Calculated properties

the gas-phase reaction GeCl3(OSiH3) → GeCl3 + OSiH3 was studied in ωB97M-V//PBE0-D3(BJ) in PySCF (remark: not checked against measurements), where its bond-breaking enthalpy at 298 K equals 428.4 kJ mol⁻¹.
the gas-phase reaction TeMeEt → TeMe + Et was studied in ωB97M(2)//PBE0-D3(BJ) (remark: spin-orbit coupling is treated only roughly), where its bond-breaking enthalpy at 298 K equals 218.1 kJ mol⁻¹.
Within PBE0-D3(BJ), the gas-phase reaction SeMePh → SeMe + Ph (remark: not checked against measurements) is found to have a bond-breaking enthalpy at 298 K of 306.6 kJ mol⁻¹ and a reaction entropy ΔS$_{r}$ (298 K, 1 bar) of 170 J/(mol K).
the gas-phase reaction TiF4(AsH3) → TiF4 + AsH3 was studied in CCSD(T)//PBE0-D3(BJ) (remark: not checked against measurements), where its bond-breaking enthalpy at 298 K equals 12.8 kJ mol⁻¹.
Within r2SCAN-D4//PBE0-D3(BJ), the gas-phase reaction In(NEt2) → In + NEt2 (remark: not checked against measurements; spin-orbit coupling is treated only roughly) is found to have a bond-breaking enthalpy at 298 K of 231.1 kJ mol⁻¹.
the gas-phase reaction TaCl4Br → TaCl3Br + Cl was studied in PBE0-D3(BJ), where its bond-breaking enthalpy at 298 K equals 349.9 kJ mol⁻¹ and its reaction entropy ΔS$_{r}$ (298 K, 1 bar) equals 150 J/(mol K).
the gas-phase reaction InCl2(NEt2) → InCl(NEt2) + Cl was studied in ωB97M-V//PBE0-D3(BJ) (remark: not checked against measurements), where its bond-breaking enthalpy at 298 K equals 365.7 kJ mol⁻¹, its reaction free energy at 298 K and 1 bar equals 322 kJ mol⁻¹, its reaction free energy at 500 K and 1 bar equals 293 kJ mol⁻¹ and its reaction free energy at 700 K and 1 bar equals 263 kJ mol⁻¹.
the gas-phase reaction TeMe(CF3) → TeMe + CF3 was studied in CCSD(T)//PBE0-D3(BJ) (remark: spin-orbit coupling is treated only roughly), where its bond-breaking enthalpy at 298 K equals 219.8 kJ mol⁻¹.
Within PBE0-D3(BJ), the gas-phase reaction Ti(allyl)Cl3 → TiCl3 + allyl (remark: not checked against measurements) is found to have a bond-breaking enthalpy at 298 K of 166.5 kJ mol⁻¹ and a reaction entropy ΔS$_{r}$ (298 K, 1 bar) of 171 J/(mol K).
Within PBE0-D3(BJ), the gas-phase reaction ZnCl2(C2H4) → ZnCl2 + C2H4 (remark: not checked against measurements; a ligand is only loosely held) is found to have a bond-breaking enthalpy at 298 K of 32.2 kJ mol⁻¹ and a reaction entropy ΔS$_{r}$ (298 K, 1 bar) of 112 J/(mol K).
Within ωB97M-V//PBE0-D3(BJ), the gas-phase reaction Rh(iPr-amd)(chd) → Rh(iPr-amd) + chd (chd: 1,3-cyclohexadiene, iPr-amd: N,N'-diisopropylacetamidinato) (remark: not checked against measurements; unsure, as CCSD(T) disagrees; a ground state's spin is unsure) is found to have a bond-breaking enthalpy at 298 K of 295.1 kJ mol⁻¹, a reaction free energy at 298 K and 1 bar of 235 kJ mol⁻¹, a reaction free energy at 500 K and 1 bar of 193 kJ mol⁻¹ and a reaction free energy at 700 K and 1 bar of 151 kJ mol⁻¹.
Within r2SCAN-D4//PBE0-D3(BJ), the gas-phase reaction CoCp(CO)(PF3) → CoCp(CO) + PF3 (remark: this method missed its lab check) is found to have a bond-breaking enthalpy at 298 K of 171.5 kJ mol⁻¹.
the gas-phase reaction ZrCl3(OtBu) → ZrCl3 + OtBu was studied in PBE0-D3(BJ) (remark: not checked against measurements), where its bond-breaking enthalpy at 298 K equals 484.4 kJ mol⁻¹ and its reaction entropy ΔS$_{r}$ (298 K, 1 bar) equals 172 J/(mol K).
Within ωB97M-V//PBE0-D3(BJ), the gas-phase reaction Pd(iPr-fmd)2 → Pd(iPr-fmd) + iPr-fmd (iPr-fmd: N,N'-diisopropylformamidinato) (remark: not checked against measurements) is found to have a bond-breaking enthalpy at 298 K of 316.9 kJ mol⁻¹, a reaction free energy at 298 K and 1 bar of 245 kJ mol⁻¹, a reaction free energy at 500 K and 1 bar of 195 kJ mol⁻¹ and a reaction free energy at 700 K and 1 bar of 147 kJ mol⁻¹.
the gas-phase reaction SiH → Si + H was studied in ωB97M-V//PBE0-D3(BJ), where its bond-breaking enthalpy at 298 K equals 303.3 kJ mol⁻¹, its reaction free energy at 298 K and 1 bar equals 278 kJ mol⁻¹, its reaction free energy at 500 K and 1 bar equals 260 kJ mol⁻¹ and its reaction free energy at 700 K and 1 bar equals 242 kJ mol⁻¹.
the gas-phase reaction Si(NMe2)2 → Si(NMe2) + NMe2 was studied in PBE0-D3(BJ) (remark: not checked against measurements), where its bond-breaking enthalpy at 298 K equals 331.5 kJ mol⁻¹ and its reaction entropy ΔS$_{r}$ (298 K, 1 bar) equals 189 J/(mol K).
the gas-phase reaction Sn(NH2)3(NMe2) → Sn(NH2)2(NMe2) + NH2 was studied in CCSD(T)//PBE0-D3(BJ) (remark: not checked against measurements), where its bond-breaking enthalpy at 298 K equals 303.4 kJ mol⁻¹.
the gas-phase reaction SbMe2(OH) → SbMe2 + OH was studied in r2SCAN-D4//PBE0-D3(BJ) (remark: not checked against measurements), where its bond-breaking enthalpy at 298 K equals 338.4 kJ mol⁻¹.
Within ωB97M(2)//PBE0-D3(BJ), the gas-phase reaction HfF(NMe2)3 → HfF(NMe2)2 + NMe2 (remark: not checked against measurements) is found to have a bond-breaking enthalpy at 298 K of 396.0 kJ mol⁻¹.
the gas-phase reaction AlH2(NEt2) → AlH2 + NEt2 was studied in ωB97M-V//PBE0-D3(BJ) (remark: not checked against measurements), where its bond-breaking enthalpy at 298 K equals 397.9 kJ mol⁻¹, its reaction free energy at 298 K and 1 bar equals 346 kJ mol⁻¹, its reaction free energy at 500 K and 1 bar equals 310 kJ mol⁻¹ and its reaction free energy at 700 K and 1 bar equals 276 kJ mol⁻¹.
Within CCSD(T)//PBE0-D3(BJ), the gas-phase reaction TeClI → TeCl + I (remark: spin-orbit coupling is treated only roughly) is found to have a bond-breaking enthalpy at 298 K of 152.7 kJ mol⁻¹.
the gas-phase reaction AlCl(OH)2 → AlCl(OH) + OH was studied in r2SCAN-D4//PBE0-D3(BJ) (remark: not checked against measurements), where its bond-breaking enthalpy at 298 K equals 513.1 kJ mol⁻¹.
the gas-phase reaction IrCp(C4H6) → IrCp + butadiene (C4H6: butadiene) was studied in r2SCAN-D4//PBE0-D3(BJ) (remark: not checked against measurements), where its bond-breaking enthalpy at 298 K equals 450.4 kJ mol⁻¹.
Within r2SCAN-D4//PBE0-D3(BJ), the gas-phase reaction GeMe → Ge + Me is found to have a bond-breaking enthalpy at 298 K of 241.0 kJ mol⁻¹.